When N on S's site in 2H-WS2 (P63/mmc) (2H polytype, at the measured lattice, charge -1, C3v symmetry) is calculated with r²SCAN, the mean distance from N to 3 W neighbours (for the defect's N) is 2.023 Å and the net spin moment is 0 μB.